When RbTlCl3 in Fm-3m is calculated with HSE06@PBE, the calculated Eg is 1.5 eV.

When a 2D form of CdO₆Sn₅ in #25 (1 layer thick) is calculated with PBE+D3(BJ) (remark: doubtful), the ionization energy is 4.8 eV.

We ran PBE on HfSi₂Ti in #31 and found that its DOS near EF (about ±0.4 eV) is 0.358 states/eV per atom.

When a tin-on-arsenic substitution (Sn_As) in modderite (cobalt arsenide) (1 out of 16) is calculated with PBEsol, the DOS near EF (about ±0.4 eV) is 0.595 states/eV per atom, the total spin magnetic moment of the cell is 2.782 μB and the highest spin moment of any atom is 0.234 μB.

We ran PBEsol on the (001) surface of fcc aluminum (6.0 Å thin film) and found that its specific surface energy is 1.1 J m⁻². Experiment gives Al (Fm-3m) a mean surface energy of 1.14 J/m² (at 23-32% of melting temperature, possibly oxidized surface, void annealing).

We ran r2SCAN on the (010) surface of CuNa₂O₂ in #71 (6.8 Å thin film) (remark: doubtful) and found that its work function φ is 3.3 eV.

We ran PBE on Al4As3P in P-43m (remark: doubtful: it includes the strain energy of another functional's geometry) and found that its AlAs–AlP mixing energy (F4̄3m endmembers as reference) is 5.644 meV atom⁻¹.

We ran PET-OMat-S (machine-learned potential) on an arsenic-on-tellurium substitution (As_Te) (next to 2 Be and 2 Hg) in BeHgTe₄Zn₂ in #25 (1 out of 16) and found that its substitutional energy is 0.6 eV.

We ran PBE on the (100) surface of Cu₃Li in #139 (7.3 Å thin film) (remark: doubtful) and found that its DOS near EF (about ±0.2 eV) is 0.338 states/eV per atom.

When AlAsBSb in #160 is calculated with RPBE, the calculated minimum direct band gap is 1.211 eV.

When a 2D form of NiPtS₂ in #160 (number of layers: 2) is calculated with PBE, the DOS near EF (about ±0.2 eV) is 0.590 states/eV per atom.

When CdCs₂O₆SSe in #160 is calculated with PBEsol, the density is 4.927 g/cm3, the mean NN distance is 1.969 angstrom, the cell parameter a is 5.733 angstrom, the unit-cell parameter c is 20.79 angstrom, the average distance from Se to its 3 nearest neighbors is 1.719 angstrom and the average distance from S to its 3 nearest neighbors is 1.551 angstrom.

We ran rev-vdW-DF2 on a 2D form of C (carbon) in #69 (number of layers: 2) and found that its energy of cleavage is 0.4 J m⁻².

When Pt₃S₈Sn in #164 is calculated with HSE06, the calculated minimum direct band gap is 0.844 eV.

We ran revPBE on Sn substituting for Ti in Sr2TiTaO6 in P4/mmm (1 in 4) and found that its DOS near EF (about ±0.4 eV) is 0.218 states/eV per atom.

When the (11-20) surface of CuPt-ordered InGaAs2 in R3m (8.3 Å film) is calculated with HSE06, the calculated minimum direct band gap is 1.717 eV. In the lab, Ga0.5In0.5As (alloy, F-43m) shows a band gap of 0.72 eV (polycrystal, 300 K, direct, n = 5e16 to 2.5e18 cm-3, photoconductivity).